Calculated properties

transition-state theory on r²SCAN+rVV10 predicts that tris(dimethylamino)silane adsorbed on a full inhibitor layer of butanethiol (bound by BuSH → C4H9* + S* + ½ H2; 2.7 per nm²), less one molecule per cell, on bare tungsten(110) (surface cell area 1.48 nm²) (remark: not checked against measurements; with estimated vibrations) has an Ea(molecular desorption, 250 °C) in the Arrhenius rate law of 0.83 eV, a log10(A_des / s⁻¹) for molecular desorption at 250 °C of 18.3, a log10 k_des (k_des in s⁻¹) for desorption of the intact molecule at 150 °C of 8.5, a log10 k_des (k_des in s⁻¹) for desorption of the intact molecule at 250 °C of 10.4 and a log10 k_des (k_des in s⁻¹) for desorption of the intact molecule at 350 °C of 11.6.